Computed values

Within r2SCAN, vacancy-mediated beryllium diffusion in molybdenum monocarbide (P-6m2) (on Mo's site, paired with a vacancy of Mo) (remark: not checked against measurements) is found to have a solute–vacancy binding energy (positive = attractive) of 0.56 eV.

Within r2SCAN, In on Zr's site in HfZrO4 (P-1) (an ordered alloy) (remark: this charge state isn't settled) is found to have a Bader charge on In for defect charge state q = +3 of 2.05 e.

An O atom (bonded to 3 In and 1 Ga; 3.17 Å from the defect) at an O vacancy with one H 2.3 Å away (charge -1; as H on metal; the missing O was bonded to 4 In; the metals nearest to the vacant site are Ga at 1.6 Å, In at 2.2 Å, In at 2.3 Å, In at 2.6 Å and In at 3.7 Å) in amorphous In-Ga-O with In:Ga = 3:1 was studied in r2SCAN (remark: not checked against measurements; a learned potential made the glass; it may ionize in a larger cell; metals trap two of the electrons, and in HSE06 such forms are almost never as stable as charge +1; without the cell's charged background, about 0.2 eV higher per unit of positive charge; with the core hole its sign may differ), where its initial-state chemical shift of the O 1s binding energy from its mean in the defect-free film equals 0.21 eV and its ΔE_B(O 1s, initial state) with respect to the same site in the defect-free cell equals -0.23 eV.

Within HSE06 on r²SCAN geometries, an O atom (bonded to 1 In, 1 Ga and 1 Zn; 2.73 Å from the defect) at an O vacancy (charge +2; the missing O was bonded to 2 In and 2 Zn; nearest metals Zn at 2.1 Å, In at 2.2 Å, In at 2.4 Å, Zn at 3.1 Å and In at 3.8 Å) in amorphous In-Ga-Zn oxide (In:Ga:Zn = 3:1:1) (remark: such values missed their lab check; a learned potential made the glass; the sign means little, as η is near 1) is found to have a ¹⁷O quadrupolar coupling constant C_Q of -2.84 MHz.

Within HSE06, an iron substitutional on lanthanum (Fe_La) in A-lanthanum(III) oxide (net spin 4 μB at charge -1 and 3 μB at charge -2) (remark: it has rearranged away from the named sites; from an extrapolated curve; such values missed their lab check) is found to have a Franck–Condon shift d_FC in charge state -2, from the geometry of charge state -1 of 1.51 eV.

gaseous TeCl(NiPr2)⁺ (doublet, cation of: chloro(diisopropylamido)tellurium) was studied in ωB97X-D3(BJ) (remark: the ion is at best metastable), where its ZPE correction equals 5.379 eV.

Within ωB97M-V/SMD//B3LYP-D4 with no outer waters, [Ni(CH2N5)2(OH)(H2O)3]⁻ in aqueous solution (octahedral, triplet, ligand bound by 2 ring N; ligand, in any protonation state: 5-aminotetrazolate) (remark: a species may have a lower form) is found to have a HOMO eigenvalue of -8.470 eV, an E_LUMO (possibly a diffuse state) of 0.801 eV, a solvation energy ΔE_solv in implicit solvent of -276.2 kJ/mol and an electric dipole moment μ (centre-of-mass origin) of 5.93 D.

A rhenium substitutional on aluminum (Re_Al) in YAG (yttrium aluminum garnet) (Ia-3d) (on the 16a site with 6 O neighbours at a mean 1.92 Å) was studied in r2SCAN (remark: the spin is unsure), where its N_unpaired (q = +4) equals 0.0, its N_unpaired (q = +3) equals 1, its N_unpaired (q = +2) equals 2, its N_unpaired (q = +1) equals 3, its N_unpaired (q = 0) equals 2 and its N_unpaired (q = -1) equals 1.

SiH3CH3/Si-terminated Mo3Si(110) with an C precoverage of 11.1 nm⁻² (1.35 nm² cell) was studied in rev-vdW-DF2 (remark: the surface itself rearranges; the layer rearranges into a lower form than its reference; an adsorbed state may be short-lived; it may split as it lands; the layer has a lower arrangement that the search missed; may include a further rebuilding of the surface), where its q_Bader(ads) equals 0.02 e, its ΔΦ_ads equals -0.37 eV and its highest-frequency harmonic mode of the adsorbate equals 3025 cm^-1.

iPrOH adsorbed on bare GaN(10-10) (coverage 1.01 per nm², reacted: split into C3H7O (on Ga) and H (on N), 1 O-H bond opened) was studied in r²SCAN+rVV10 (remark: not checked against measurements; other products may be lower), where its ΔE_ads, reactive, from the gas phase (exothermic < 0) equals -2.58 eV.

the gas-phase dissociative ionization e⁻ + MnCp(C2H4)(CO)2 → MnCp(CO)2 + C2H4⁺ + 2 e⁻ was studied in ωB97M-V//ωB97X-D3(BJ) (remark: not checked against measurements; the double hybrid and the other functionals disagree; a ground state's spin is unsure), where its thermodynamic threshold (T = 0 K) equals 11.36 eV.

Within RPBE//rev-vdW-DF2, the reaction AlCl3* + CuI* → AlCl3I* + Cu* on Al/Cu-terminated η2-CuAl(001) (axes b < c < a) (remark: this method puts whole depositions too far uphill) is found to have a Δ_rE for separately adsorbed species of 0.91 eV.

gaseous GaEtCl (name: chloro(ethyl)gallium) was studied in binary-encounter-Bethe (BEB) theory on G0W0 levels//ωB97X-D3(BJ) (remark: not checked against measurements), where its total cross section for ionization by electron impact at 50 eV equals 12.4 Å², its total cross section for ionization by electron impact at 70 eV equals 12.9 Å², its total cross section for ionization by electron impact at 100 eV equals 12.4 Å², its total cross section for ionization by electron impact at 200 eV equals 9.84 Å², its total cross section for ionization by electron impact at 500 eV equals 5.93 Å² and its total cross section for ionization by electron impact at 1000 eV equals 3.68 Å².

Within PBEsol ΔSCF on r²SCAN+rVV10 geometries, a Sb atom (in C3H9ClSbSiTe; bonded to Cl and Te, and to O of the surface) of the adsorbed product of the step O-SbCl2* + Te(SiMe3)2 → O-SbCl(Te(SiMe3))* + SiMe3Cl (earlier: SbCl3 binds at O-H and loses Cl as HCl) on α-cristobalite SiO2(101) with 4.9 single silanols per nm² (coverage 0.61 per nm²) (remark: its lab check passed, but had no case like this; its calibration, in a metal, may not carry over; the product may have lower forms; less sure, as electrons probably drifted into a level that the hole pulls down) is found to have an E_B(Sb 3d5/2) (adsorbate-free surface E_vac = 0, calibrated to one experimental line) of 535.68 eV.

An O atom (bonded to 2 In and 1 Zn; 2.61 Å from the defect) at an O vacancy with one H 3.8 Å away (charge -1; as H on metal; the missing O was bonded to 3 In and 1 Zn; the metals nearest to the vacant site are Zn at 1.8 Å, In at 1.8 Å, In at 2.2 Å, Zn at 2.9 Å and In at 3.2 Å) in amorphous In-Zn-O with In:Zn = 2:1 was studied in r2SCAN (remark: such values missed their lab check; a learned potential made the glass; it may ionize in a larger cell; metals trap two of the electrons, and in HSE06 such forms are almost never as stable as charge +1), where its ¹⁷O quadrupolar coupling constant C_Q equals 3.72 MHz and its η (EFG) equals 0.19.

Within LAK on r²SCAN geometries, an H on metal at an O vacancy holding two H (charge +2) in amorphous In-Zn-O with In:Zn = 1:5 (remark: such values missed their lab check, which had only other elements; a learned potential made the glass; some sites include a lasting rearrangement of the glass) is found to have a site-averaged ²H NMR quadrupolar coupling magnitude C_Q (6 sites) of 0.049 MHz, a minimum magnitude of the ²H quadrupolar coupling constant C_Q over 6 sites of 0.032 MHz, a magnitude of the ²H NQCC C_Q, highest of 6 sites of 0.058 MHz and a standard deviation (1σ) of the magnitude of the ²H quadrupolar coupling constant C_Q over 6 sites of 0.009 MHz.

Within r²SCAN+rVV10, AlN (10-10) slab with every top Al bonded to one NH2 and every top N to one H, plus 8.6 adsorbed HCl per nm² (0.93 nm² cell) (remark: a rebuilt layer, which a real surface needn't reach) is found to have a q_H from Bader charge analysis, averaged over added H with 1 N in the first coordination shell of 0.41 e.

An O atom (bonded to 3 Ga; 3.22 Å from the defect) at an O vacancy (charge +2; the missing O was bonded to 4 Ga; nearest metals Ga at 2.1 Å, Ga at 2.2 Å, Ga at 2.3 Å, Ga at 2.5 Å and Ga at 3.4 Å) in amorphous Ga2O3 was studied in HSE06 on r²SCAN geometries (remark: such values missed their lab check; a learned potential made the glass), where its ¹⁷O quadrupolar coupling constant C_Q equals 5.83 MHz.

MoS2 (2H polytype, P63/mmc) containing 7.7×10²⁰ N atoms per cm³ on 2.08% of its S lattice sites (bulk layered crystal, periodic array of neutral dopants, at the undoped r2SCAN+rVV10 lattice, no spin-orbit coupling) was studied in LAK on r²SCAN+rVV10 geometries (remark: not checked against measurements), where its valence band maximum relative to the Fermi level equals 0.314 eV and its depth of the Fermi level below the CBM equals 1.287 eV.

Hf(CH3O)(CH3)/HfSi(210) (Si termination, lattice parameters b < c < a) was studied in rev-vdW-DF2 (remark: this method missed its lab check), where its formation energy referenced to solid Hf and gas-phase CH4, H2O and H2 equals -0.48 eV.

Within HSE06 on r²SCAN geometries, a Ga atom (neighbours O at 1.84, 1.85 and 1.86 Å; H at 1.67 Å; nearest metal Zn at 2.94 Å; 1.67 Å from the defect) at an O vacancy holding one H (charge +1; as H on metal; the missing O was bonded to 3 Ga; nearest metals Ga at 1.7 Å, Ga at 1.9 Å, Ga at 2.4 Å, Ga at 3.6 Å and Ga at 3.8 Å) in a-InGaZnO (In:Ga:Zn = 1:4:1) (remark: such values missed their lab check; a learned potential made the glass) is found to have a ⁷¹Ga QCC (C_Q) of 29.5 MHz and a η (EFG) of 0.35.

N on Si's site near the interface of pseudomorphic Si0.75Ge0.25 on Si(001) (3.1 Å into the Si0.75Ge0.25 from interface 1, at a site bonded to 4 Si) was studied in r2SCAN (remark: one site in one model; one charge is only metastable; the same calculation in HSE06 missed its lab check), where its energy of the +1/0 transition level relative to the valence-band edge of Si0.75Ge0.25 equals -0.16 eV.

Within HSE06+D3(BJ)//r²SCAN+rVV10, the Ni_4 cluster supported on bare rutile TiO2(110) (lowest form found, unreacted with the surface) (remark: the same calculation in r2SCAN+rVV10 missed its lab check; the program warned about an electronic state; depends on the slab's thickness) is found to have a per-atom dissociation energy of the supported cluster into isolated adatoms of 0.44 eV, an E_b/n relative to isolated gas-phase atoms (positive = bound) of 2.50 eV and a splitting energy into 2-atom + 2-atom adsorbed clusters of 0.29 eV.

Within LAK ΔSCF on r²SCAN geometries, an O atom (neighbours Zn at 2.07 Å (which has 4 O), In at 2.12 Å (6 O), In at 2.12 Å (6 O), Zn at 2.18 Å (4 O), Zn at 2.40 Å (5 O); 2.4 Å from the defect) at an O vacancy with one H 2.6 Å away (charge -1; as H on metal; the missing O was bonded to 3 In and 1 Zn; the metals nearest to the vacant site are In at 1.8 Å, Zn at 2.3 Å, In at 2.3 Å, In at 2.6 Å and Zn at 2.8 Å) in a-InGaZnO (In:Ga:Zn = 2:1:3) (remark: not checked against measurements; a learned potential made the glass; it may ionize in a larger cell; metals trap two of the electrons, and in HSE06 such forms are almost never as stable as charge +1; without the cell's charged background, about 0.2 eV higher per unit of positive charge) is found to have an O 1s core-level binding energy shift relative to the O average in the defect-free film of -0.61 eV.

Within LAK ΔSCF on r²SCAN geometries, an O atom (of a hydroxyl; neighbours In at 2.25 Å (which has 3 O), In at 2.27 Å (6 O), In at 2.34 Å (6 O); H at 0.986 Å; 0.99 Å from the defect) at interstitial H (charge -1; as a hydroxyl; nearest metals In at 2.3 Å, Zn at 2.5 Å, In at 2.5 Å, In at 2.7 Å and Zn at 3.0 Å) in a-InGaZnO (In:Ga:Zn = 5:1:3) (remark: a learned potential made the glass; metals trap two of the electrons, and in HSE06 such forms are almost never as stable as charge +1; includes a lasting rearrangement of the glass; without the cell's charged background, about 0.2 eV higher per unit of positive charge) is found to have an O 1s core-level binding energy shift relative to the O average in the defect-free film of 1.21 eV.

Within HSE06, O on N's site near the interface of Al2O3 on GaN(0001) (0.9 Å into the GaN from interface 1, the Ga face, (0001), of GaN against Al2O3) (remark: one site in one model; a metastable level; this method missed its lab check) is found to have an energy of the 0/-1 transition level relative to the valence-band edge of GaN of 2.80 eV.

the entrance-channel complex of the protolysis YCl3(g) + (CH3)2NNH2(g) → Y(CH3N(CH3)NH)Cl2(g) + HCl(g) (singlet) was studied in ωB97M-V//ωB97X-D3(BJ) (remark: not checked against measurements), where its enthalpy minus the summed enthalpies of the isolated reactants, all at 298 K equals -175.7 kJ/mol.

The reaction Co(CO)3(NO) → Co(CO)2(NO)* + CO (neutral ligand's displacement) on β-Si3N4(0001), surface coverage 6.0 NH2 nm⁻² and 6.0 NH nm⁻² (1.50 nm² cell) was studied in transition-state theory on HSE06-D3(BJ)//r²SCAN+rVV10 (remark: not checked against measurements; a higher saddle may lie on the way; its electronic state is in doubt), where its base-10 logarithm of the per-site rate (s⁻¹, per free site) of barrier crossing from the gas at 1 Torr and 100 °C equals -7.4, its base-10 logarithm of the per-site rate (s⁻¹, per free site) of barrier crossing from the gas at 1 Torr and 200 °C equals -5.6, its base-10 logarithm of the per-site rate (s⁻¹, per free site) of barrier crossing from the gas at 1 Torr and 300 °C equals -4.4, its base-10 logarithm of the per-site rate (s⁻¹, per free site) of barrier crossing from the gas at 1 Torr and 400 °C equals -3.6, its log10 of the rate constant in s⁻¹ from the adsorbed state at 100 °C equals -0.8 and its log10 of the rate constant in s⁻¹ from the adsorbed state at 200 °C equals 2.0.

An O atom (bonded to 1 In, 1 Ga and 2 Zn at 1.87 to 2.15 Å) in a-InGaZnO (In:Ga:Zn = 5:1:6) (defect-free, quenched sample 5) was studied in HSE06 on r²SCAN geometries (remark: such values missed their lab check; a learned potential made the glass), where its ¹⁷O quadrupolar coupling constant C_Q equals 1.79 MHz.

Within harmonic transition-state theory on rev-vdW-DF2, the reaction Co(CH2CCH2)(CO)* → Co(CO)* + CH2CCH2* on Co(0001) (remark: this method missed its lab check on barriers; a ligand is bound by another atom than usual; the program warned about an electronic state; the saddle has no imaginary mode on a rigid slab) is found to have a base-10 logarithm of the per-site reverse rate constant in s⁻¹ at 300 °C and unit coverages of 11.9.

Zr randomly substituted for Ti in titanium disilicide (Fddd) (11.9 per 100 lattice sites, or 36% of the Ti sites) was studied in PBEsol, where its typical d_NN(Zr–Zr) equals 3.25 Å, its typical nearest-neighbor distance from Zr to Ti equals 3.22 Å, its typical nearest-neighbor distance from Zr to Si equals 2.62 Å, its typical d_NN(Ti–Ti) equals 3.23 Å, its typical nearest-neighbor distance from Ti to Si equals 2.54 Å and its typical d_NN(Si–Si) equals 2.53 Å.

Within ωB97X-D3(BJ), the formation of W(CH2)(CH3)5 and H2 from W(CH3)6 and a free H atom via gas-phase abstraction is found to have a newly formed H–H bond length in the second product of 0.76 Å and a bond order (Mayer) of the H-H bond created in the second product of 1.00.